First-principles data

HSE predicts that a Cl interstitial defect in aluminium arsenide has a distance from the Cl atom to its nearest neighbour, Al (charge +1) of 2.17 Å. ωB97M(2)//PBE0-D3(BJ) gives the gas-phase reaction IrCp(CO)(NMe3) → IrCp(NMe3) + CO (remark: not checked against measurements; a species has a lower, rearranged form) a bond dissociation enthalpy at 298 K of 290.5 kJ/mol. optB88-vdW//r2SCAN+rVV10 gives H2 adsorbed on β-Si3N4(0001) with 6.0 OH and 6.0 NH per nm², carrying the product of Mo(CO)6 → Mo(CO)5* + CO (1.50 nm² supercell) (remark: not checked against measurements; the slab has a lower form) a molecular adsorption energy (negative if bound) of -0.11 eV. LDA predicts that indium-doped Ga0.75Sc0.25N, hexagonal BN-like polymorph with planarity enforced, 2.08% cation-site doping (stress-free, Ga35Sc12InN48 SQS supercell, one configuration) (remark: not checked against measurements) has a lattice constant a of 3.396 Å and a lattice constant c of 4.532 Å. r2SCAN ΔSCF on r2SCAN+rVV10 geometries predicts that a C atom (in CH3Zn; bonded to 3 H and Zn) of reacted ZnMe2 (split into CH3Zn (on Co) and CH3 (on Si)) on (111)-oriented CoSi2 with a bare surface ending in the atomic planes Si, Co, Si (adsorbate coverage of 0.91 per nm²) (remark: its lab check passed, but had no case like this; other products may be lower) has a core-level C 1s binding energy (from the Fermi level, calibrated to one measured line) of 282.88 eV. PBEsol ΔSCF on r2SCAN+rVV10 geometries gives a surface Hf atom (bonded to 4 O, and to O of the adsorbate; 0.8 Å below the adsorbate-free surface's top heavy atom) beside reacted MeOH (split into CH3O (on Hf) and H (on O)) on bare, unpassivated (001) surface of the monoclinic polymorph of HfO2 (adsorbate coverage of 0.95 per nm²) (remark: its lab check passed, but had no case like this; the surface is metastable, as it has a lower form; its calibration, in a metal, may not carry over; other products may be lower; less sure for a transition metal in a compound) a core-level Hf 4f7/2 binding energy (from the vacuum level of the adsorbate-free surface, calibrated to one measured line) of 21.45 eV. HSE06 on r2SCAN geometries gives an O atom (bonded to 3 In and 1 Zn; 2.57 Å from the defect) at interstitial H (charge -1; as H on metal; nearest metals Ga at 1.5 Å, Zn at 2.5 Å, In at 2.6 Å, Zn at 2.9 Å and In at 3.3 Å) in melt-quenched amorphous InGaZnO4 (quench rate 270 K/ps) (remark: such values missed their lab check; a learned potential made the glass; usually not the lowest form at this charge; the sign means little, as η is near 1) a quadrupole coupling C_Q of ¹⁷O of -2.88 MHz. transition-state theory on RPBE//r2SCAN+rVV10 predicts that the reaction Mg (adatom) + Ga (top layer) → Mg (top layer) + Ga (adatom) (an adatom's exchange into the top layer) on clean (11-20) face of GaN (1.14 nm² surface cell) (remark: not checked against measurements) has a log10 of the rate constant of crossing the barrier in s⁻¹ (700 °C) of 9.9, a log10 of the rate constant of crossing the barrier in s⁻¹ (900 °C) of 10.4 and a log10 of the rate constant of crossing the barrier in s⁻¹ (1100 °C) of 10.8.